First-principles data

- Ta<sub>2</sub>PdAl<sub>3</sub> (space group P6<sub>3</sub>/mmc, hexagonal): HSE06 calculated band gap 0.00 eV